intermetallic CaZn3Ga [No. 107], In(Ga), 1 in 5 by PET-OMAD-S (machine-learned potential) → substitution energy 0.37 eV
intermetallic Ti6Ir7Al16 [No. 225], Au(Ir) (site 1 of 2), 1 in 7 by LAK (remark: doubtful: it includes the strain energy of another functional's geometry) → substitution energy 1.40 eV
HfSi2 [C2/c], Sc substituting for Hf, 1 in 10 by DFT-HSE06 → substitution energy -0.17 eV
Ag2CuSbS4 [I-42m], P substituting for S, 1 in 16 by DFT-HSE06 → substitution energy 1.48 eV
ordered BeSnP1.5As0.5 [No. 5], Pb(Sn), 1 in 12 by DFT-r2SCAN → substitution energy 0.75 eV
rubidium chromium hydride (Rb2CrH5) [No. 123], Ni(Cr), 1 in 4 by DFT (LDA) (remark: not the ground state) → substitution energy -1.43 eV
scandium indium nitride (Sc5In2N7) [No. 12], Mg(Sc) (site 1 of 3), 1 in 10 by PET-OMat-S (machine-learned potential) → substitution energy 2.91 eV
β-Cr2N [P-31m], In substituting for Cr, 1 in 18 by SCAN (remark: doubtful: it includes the strain energy of another functional's geometry) → substitution energy 2.74 eV
MnCo2Ge [Fm-3m], Pd substituting for Ge, 1 in 8 by r2SCAN-L (remark: doubtful: it includes the strain energy of another functional's geometry) → substitution energy 2.01 eV
CaV2O5 [P21/m], Cd substituting for V, 1 in 8 by DFT-HSE06 → substitution energy 6.38 eV
MoN (molybdenum mononitride) [No. 156], Bi(Mo), 1 in 18 by DFT-PBEsol → substitution energy 5.02 eV
stannite-type Cu2HgSnS4, vanadium atom occupying a tin lattice site, 1 in 4 by DFT-r2SCAN → substitution energy -1.31 eV
intermetallic Ca3Cu2 [No. 127], Zn(Cu), 1 in 12 by PET-MAD-S 1.6 (machine-learned potential) → substitution energy -0.35 eV
CaAu2Al [R-3m], Sr substituting for Ca, 1 in 8 by PET-MAD-S 1.6 (machine-learned potential) → substitution energy 0.04 eV
In4GaP3Sb2 [F222], Sn substituting for Sb, 1 in 6 by mBEEF (remark: doubtful: it includes the strain energy of another functional's geometry) → substitution energy 0.82 eV
intermetallic CaRhAl5 [No. 123], Zr(Ca), 1 in 4 by r2SCAN+SOC → substitution energy -1.67 eV
W3MoS2Te6 [Pmm2], Sc substituting for W (site 3 of 3), 1 in 6 by PET-MAD-S 1.6 (machine-learned potential) (remark: doubtful: it includes the strain energy of another functional's geometry) → substitution energy -1.65 eV
Li2PbF6 (lithium hexafluoroplumbate) [No. 146], Mn(Li) (site 1 of 2), 1 in 8 by r2SCAN+rVV10 → substitution energy 0.26 eV
lithium calcium magnesium chloride (Li2CaMgCl6) [No. 146], Sb(Mg), 1 in 4 by DFT-PBEsol → substitution energy 4.98 eV
Y8P3Te4Se [R-3m], La substituting for Y (next to 3 P and 3 Te), 1 in 16 by DFT-HSE06 → substitution energy -0.09 eV
intermetallic Zr2TiIr2In3 [No. 38], Nb(Zr), 1 in 6 by r2SCAN+D3(BJ) → substitution energy 1.21 eV
ordered Mg0.5Cd0.25Hg0.25Te [No. 82], I(Te), 1 in 16 by DFT-r2SCAN (remark: doubtful: it includes the strain energy of another functional's geometry) → substitution energy 0.52 eV
calcium gallium oxide (CaGa4O7) [No. 15], Zn(Ga) (site 2 of 2), 1 in 8 by DFT-r2SCAN → substitution energy 3.53 eV
Ca2BiSbO6 [R3], Sn substituting for Bi, 1 in 4 by r2SCAN+rVV10 (remark: doubtful: it includes the strain energy of another functional's geometry) → substitution energy 0.09 eV